Computed values

Nb_Rh in RhAl(110) (Al/Rh-terminated, site depth 2.3 Å) / r²SCAN+rVV10 on rescaled rev-vdW-DF2 geometries (remark: the same calculation in rev-vdW-DF2 missed its lab check on pure metals) / substitution energy of Nb for Rh relative to bulk Nb and bulk Rh: 2.62 eV / impurity segregation energy, E(this site) − E(same site type 4.3 Å deep): -0.86 eV
Ta_6 cluster supported on bare rutile TiO2(110), most stable three-dimensional or standing geometry / r²SCAN+rVV10 (remark: depends on the slab's thickness) / smallest Ta-Ta separation within the cluster: 2.55 Å / nearest-neighbor distance to a surface O atom: 1.90 Å / sum of the Bader charges of the cluster atoms: 4.17 e / cluster net spin magnetic moment from Hirshfeld analysis: 0.0 Bohr magnetons / cluster/support interaction energy with the isolated cluster kept at its adsorbed geometry (positive for attraction): 17.17 eV
monoclinic hafnium(IV) oxide [P21/c], Nb_{Hf}-H_{i} pair, charge -1, C1 symmetry, local vibrational mode: the 2nd highest of 3 / HSE06 at r²SCAN's lattice / harmonic frequency: 1256 1/cm
a-In–Ga–Zn–O with cation ratio In:Ga:Zn = 3:2:1, O atom (bonded to 3 In and 1 Ga; 2.34 Å from the defect) at interstitial H (charge -1; as H on metal; nearest metals In at 1.8 Å, In at 1.9 Å, In at 2.7 Å, In at 3.0 Å and Zn at 3.2 Å) / LAK on r²SCAN geometries (remark: such values missed their lab check; a learned potential made the glass; usually not the lowest form at this charge) / nuclear quadrupole coupling constant C_Q of ¹⁷O: 2.61 MHz
amorphous In-Zn oxide (In:Zn = 1:5), O atom (bonded to 4 Zn; 3.00 Å from the defect) at an O vacancy holding one H (charge +1; as H on metal; the missing O was bonded to 4 Zn; nearest metals Zn at 1.9 Å, Zn at 1.9 Å, Zn at 2.1 Å, Zn at 2.6 Å and Zn at 3.2 Å) / LAK on r²SCAN geometries (remark: such values missed their lab check; a learned potential made the glass) / nuclear quadrupole coupling constant C_Q of ¹⁷O: 1.63 MHz
reaction Rh(EtCp)(cod)* → Rh(cod)* + (EtCp)* on Rh(211) precovered with 7.3 CO per nm², 1.78 nm² cell, cod: 1,5-cyclooctadiene / harmonic transition-state theory on optB88-vdW//rev-vdW-DF2 (remark: the same calculation in rev-vdW-DF2 missed its lab check on clean surfaces' barriers; may be too fast, as any rise to the separated fragments isn't counted) / log₁₀ of the forward rate constant kf (s⁻¹) at 200 °C: 6.0 / log₁₀ of the forward rate constant kf (s⁻¹) at 300 °C: 7.2 / log₁₀ of the forward rate constant kf (s⁻¹) at 400 °C: 8.1 / log₁₀ of the reaction probability per gas-surface collision at 300 °C, without blocking by the layer: 0.0
polar orthorhombic (Pca21) Hf0.25Zr0.75O2 with Sc on 6.25% of the cation sites and compensating vacancies on 1.56% of the O sites, stress-free, one quasi-random Zr23Hf7Sc2O63 cell, lowest unconstrained path found for polarization reversal in 32 formula units / r²SCAN+rVV10 / cell volume per cation at the saddle point: 33.65 Å^3 / calculated bandgap energy (at the transition state): 4.28 eV
non-crystalline In-Zn oxide of metal composition In:Zn = 5:1, defect-free, melt-quenched sample 5 / HSE06 ΔSCF on r²SCAN geometries (remark: such values missed their lab check; a learned potential made the glass) / mean O 1s − In 3d core-level binding energy difference minus that of crystalline In2O3: -0.13 eV / mean O 1s − Zn 2p core-level binding energy difference minus that of crystalline ZnO: -0.49 eV
bare Ir(111) substrate, ordered monolayer of the alcohol C10H5F17O (R-OH → RO* + ½ H2, R = 1H,1H,2H,2H-perfluorodecyl), surface density 2.24 molecules per nm², 1 in each cell / rev-vdW-DF2 (remark: not checked against measurements) / Φ_bare: 5.79 eV
fluorinated wurtzite ZnO(10-10) with 11.9 F/nm², ligand transfer F* + CH3OH → OCH3* + HF, which hands OCH3 to a top Zn atom (originally bonded to 4 F and 1 O), 1.34 nm² supercell / ωB97M-V//r²SCAN+rVV10 (remark: r2SCAN+rVV10 missed its lab check on barriers; a higher saddle may lie on the way; the surface is metastable, as it has a lower form) / reaction barrier with respect to the adsorbed reactant: 0.63 eV / TS energy relative to separated reactants: -0.33 eV / reverse activation energy from the adsorbed products: 0.07 eV / effective barrier including desorption, defined as the largest rise from any state to a later state: 0.88 eV
non-crystalline In-Ga oxide of metal composition In:Ga = 2:1, O atom (bonded to 2 In and 2 Ga; 2.93 Å from the defect) at an O vacancy holding one H (charge +1; as H on metal; the missing O was bonded to 4 In; nearest metals In at 2.2 Å, In at 2.2 Å, In at 2.5 Å, In at 2.6 Å and Ga at 3.6 Å) / DFT (r2SCAN) (remark: not checked against measurements; a learned potential made the glass; without the cell's charged background, about 0.2 eV higher per unit of positive charge; with the core hole its sign may differ) / initial-state contribution to the O 1s binding energy shift from the average over O atoms in the defect-free film: 0.46 eV / initial-state contribution to the O 1s binding energy shift, referenced to the same atom with no defect present: 0.05 eV
first transition state in the aqueous oxidation of the Si-Ge bond of Si(OH)F2-GeH3 (a cluster model of SiGe) by H2O2, 3 further explicit waters, etchant at 1 mol/L, multistep oxidation; at this point: Si-O forms and H transfer / ωB97M-V/SMD//B3LYP-D4 / Wiberg bond index of the Si–Ge bond to the leaving group: 0.86 / intrinsic atomic orbital (IAO) charge on the Si center: 1.62 e / net atomic charge of the leaving Ge from IAO population analysis: 0.13 e / bond order (Wiberg) of the nascent Si–O bond: 0.41
alpha-Al2O3 [R-3c], Mg on Al's site next to Si on Al's site, in its lowest form at each charge / hybrid DFT (HSE06) (remark: the supercell may bias an open shell's anisotropy; not checked against measurements) / change in defect formation energy at -1.5% volumetric strain under hydrostatic deformation, charge state +1, Fermi level at the VBM: 62 meV / change in defect formation energy at +1.5% volumetric strain under hydrostatic deformation, charge state +1, Fermi level at the VBM: -64 meV / formation energy at -2% (001) biaxial strain relative to the unstrained crystal, charge state +1, Fermi level at the valence band maximum: 196 meV / formation energy at +2% (001) biaxial strain relative to the unstrained crystal, charge state +1, Fermi level at the valence band maximum: -20 meV / change in defect formation energy at -1% strain under uniaxial stress along [100] for charge state +1, most favorable orientation, Fermi level at the VBM: 30 meV / change in defect formation energy at +1% strain under uniaxial stress along [100] for charge state +1, most favorable orientation, Fermi level at the VBM: -4 meV
amorphous In-Ga-Zn oxide (In:Ga:Zn = 2:3:1), In atom (bonded to 5 O; 3.96 Å from the defect) at interstitial H (charge -1; as a hydroxyl; nearest metals In at 2.3 Å, Ga at 2.5 Å, Ga at 2.6 Å, Ga at 2.7 Å and Zn at 3.0 Å) / LAK on r²SCAN geometries (remark: such values missed their lab check, which had only other elements; a learned potential made the glass; metals trap two of the electrons, and in HSE06 such forms are almost never as stable as charge +1; includes a lasting rearrangement of the glass) / ¹¹⁵In quadrupole coupling C_Q (eQV_zz/h): -242 MHz
amorphous In-Ga oxide (In:Ga = 1:5), Ga atom (bonded to 4 O and 1 H; to 5 O without the defect; 1.93 Å from the defect) at interstitial H (charge -1; as H on metal; nearest metals Ga at 1.6 Å, Ga at 1.9 Å, Ga at 2.6 Å, Ga at 2.9 Å and Ga at 3.0 Å) / HSE06 on r²SCAN geometries (remark: such values missed their lab check; a learned potential made the glass; usually not the lowest form at this charge) / ⁷¹Ga quadrupolar coupling constant C_Q: 20.8 MHz
non-crystalline Ga-Zn oxide of metal composition Ga:Zn = 1:1, Ga atom (bonded to 4 O at 1.86 to 1.89 Å), defect-free, melt-quenched sample 5 / r²SCAN with semicore states (remark: such values missed their lab check; a learned potential made the glass; the sign means little, as η is near 1) / ⁷¹Ga quadrupolar coupling constant C_Q: 14.1 MHz